Calculated properties

δ-FeAl₃Si₂ (space group Pbcn)
functional: PBEsol
density: 3.77 g/cm³
energy above competing phases: -21 meV/atom
states at Fermi level: 0.30 per eV per atom

L10 TiGa (space group P4/mmm)
functional: r2SCAN
density: 6.33 g/cm³
energy above competing phases: -18 meV/atom
cohesive energy: 4.29 eV/atom
states at Fermi level: 0.61 per eV per atom

Y₃GeS₂ (space group P-3m1)
functional: r2SCAN+rVV10
density: 4.95 g/cm³
energy above competing phases: 63 meV/atom
cohesive energy: 5.79 eV/atom
states at Fermi level: 0.29 per eV per atom

Sc-Cu compound Sc₅Cu₂ (space group C2/c)
functional: r2SCAN
density: 4.04 g/cm³
energy above competing phases: 42 meV/atom
cohesive energy: 4.12 eV/atom
states at Fermi level: 0.84 per eV per atom

t-Fe₃B (space group I-4)
functional: r2SCAN
density: 7.50 g/cm³
energy above competing phases: 38 meV/atom
cohesive energy: 5.19 eV/atom
states at Fermi level: 0.50 per eV per atom
experiment: density = 7.3 g/cm³ (tetragonal, theoretical density)

ordered CdSn₀.₅Ge₀.₅P₂ (space group I-4)
functional: r2SCAN
density: 4.68 g/cm³
energy above competing phases: 4 meV/atom
cohesive energy: 3.02 eV/atom

GdCuSb₂ (gadolinium copper antimonide) (space group P4/nmm)
functional: r2SCAN
density: 8.33 g/cm³
energy above competing phases: -6 meV/atom
cohesive energy: 3.95 eV/atom
states at Fermi level: 0.31 per eV per atom

Cs₂₄Pr₇YO₂₄ (cesium praseodymium yttrium oxide) (space group Cm)
functional: r2SCAN0
density: 4.90 g/cm³
energy above competing phases: 65 meV/atom

TlGa₁₅Mo₈O₄₈ (thallium gallium molybdenum oxide) (space group Fmm2)
functional: r2SCAN
density: 6.12 g/cm³
energy above competing phases: 84 meV/atom
cohesive energy: 5.09 eV/atom

Cu₂BeCl₄ (copper beryllium chloride) (space group I-42m)
functional: r2SCAN
density: 3.29 g/cm³
energy above competing phases: 28 meV/atom
cohesive energy: 3.41 eV/atom

AuV2Se4 (space group Cm)
functional: r2SCAN+rVV10
density: 7.34 g/cm³
energy above competing phases: 126 meV/atom
cohesive energy: 4.13 eV/atom
states at Fermi level: 0.27 per eV per atom

SrZrN₂ (strontium zirconium nitride) (space group R-3m)
functional: r2SCAN
density: 5.89 g/cm³
energy above competing phases: -85 meV/atom
cohesive energy: 5.82 eV/atom

Zr₂TiN₃ (zirconium titanium nitride) (space group Immm)
functional: PBEsol
density: 6.83 g/cm³
energy above competing phases: 56 meV/atom
states at Fermi level: 0.37 per eV per atom

PbCd₁₁(CN₂)₁₂ (space group C2/m)
functional: B3LYP
density: 4.73 g/cm³
energy above competing phases: 95 meV/atom

CaMn₅I₁₂ (calcium manganese iodide) (space group C2/m)
functional: r2SCAN+U+rVV10
density: 4.85 g/cm³
energy above competing phases: 7 meV/atom

V₅Ge (vanadium germanide) (space group P-3c1)
functional: r2SCAN
density: 6.82 g/cm³
energy above competing phases: -13 meV/atom
cohesive energy: 4.82 eV/atom
states at Fermi level: 1.30 per eV per atom

SrSn₃Se₄ (strontium tin selenide) (space group Pm)
functional: r2SCAN+rVV10
density: 5.66 g/cm³
energy above competing phases: 31 meV/atom
cohesive energy: 3.80 eV/atom

RbBiS₂ (rubidium bismuth sulfide) (space group R-3m)
functional: r2SCAN+rVV10
density: 5.25 g/cm³
energy above competing phases: -54 meV/atom
cohesive energy: 3.32 eV/atom

Sc3CdO (space group Pm-3m)
functional: r2SCAN+rVV10
density: 5.10 g/cm³
cohesive energy: 4.92 eV/atom
states at Fermi level: 0.447 per eV per atom

K2Sb4S7 (space group C2/c)
functional: r2SCAN+rVV10
density: 3.75 g/cm³
energy above competing phases: -5 meV/atom
cohesive energy: 3.33 eV/atom

FeSi-type PdGa
functional: r2SCAN
density: 9.89 g/cm³
energy above competing phases: -75 meV/atom
cohesive energy: 4.12 eV/atom
states at Fermi level: 0.26 per eV per atom

ZrTaN (zirconium tantalum nitride) (space group P4/nmm), non-spin-polarized
functional: r2SCAN+rVV10
density: 11.02 g/cm³
cohesive energy: 7.66 eV/atom
states at Fermi level: 0.468 per eV per atom

Ag₂CdGeSe₄ (space group I-4)
functional: r2SCAN+rVV10
density: 5.72 g/cm³
energy above competing phases: 11 meV/atom
cohesive energy: 3.16 eV/atom

Ra₃WN₄ (radium tungsten nitride) (space group Pbca)
functional: r2SCAN
density: 8.17 g/cm³
energy above competing phases: -175 meV/atom
cohesive energy: 4.92 eV/atom

BaRh₅As₃ (barium rhodium arsenide) (space group Cmcm)
functional: r2SCAN
density: 9.09 g/cm³
energy above competing phases: 14 meV/atom
cohesive energy: 4.89 eV/atom
states at Fermi level: 0.45 per eV per atom

orthorhombic AgInS₂
functional: r2SCAN
density: 4.83 g/cm³
energy above competing phases: -31 meV/atom
cohesive energy: 3.37 eV/atom
experiment: AgInS2 (chalcopyrite, I-42d): density = 5 g/cm³ (low-temperature form)

Ti6WRh5 (space group Cmmm)
functional: r2SCAN
density: 9.18 g/cm³
energy above competing phases: 9 meV/atom
cohesive energy: 5.97 eV/atom
states at Fermi level: 0.93 per eV per atom

L12 Ni₃Ge (space group Pm-3m)
functional: r2SCAN
density: 9.37 g/cm³
energy above competing phases: -38 meV/atom
cohesive energy: 4.69 eV/atom
states at Fermi level: 0.48 per eV per atom

BiZr₄Te₃ (bismuth zirconium telluride) (space group P-6m2)
functional: r2SCAN+D4
density: 8.12 g/cm³
energy above competing phases: 94 meV/atom
states at Fermi level: 0.46 per eV per atom

Mn-Fe compound MnFe₅₃ (space group R32)
functional: r2SCAN
density: 7.56 g/cm³
energy above competing phases: 149 meV/atom
cohesive energy: 4.49 eV/atom
states at Fermi level: 0.66 per eV per atom

Ti₅Ge (titanium germanide) (space group Cmmm)
functional: r2SCAN
density: 5.21 g/cm³
energy above competing phases: 67 meV/atom
cohesive energy: 4.82 eV/atom
states at Fermi level: 0.77 per eV per atom

Ba-Mg compound Ba₆Mg₇ (space group R-3m)
functional: r2SCAN
density: 3.26 g/cm³
energy above competing phases: 57 meV/atom
cohesive energy: 1.88 eV/atom
states at Fermi level: 1.10 per eV per atom